| Crystal | Symmetry | Case | Functional | max. displacement of host atoms [Å] |
|---|---|---|---|---|
| rhombohedral Ge5Si | R3 | neutral interstitial germanium, simulation box of 24 atoms | PBE | 0.115 |
| trigonal palladium ditelluride (PdTe2) | P-3m1 | neutral hydrogen in an interstitial position, simulation box of 27 atoms | PBEsol | 0.350 |
| orthorhombic Al3BN4 | Cmc2_1 | neutral interstitial aluminum, simulation box of 32 atoms | r²SCAN | 0.933 |
| tetragonal AlTc2 | I4/mmm | neutral hydrogen in an interstitial position, simulation box of 27 atoms | PBEsol | 0.062 |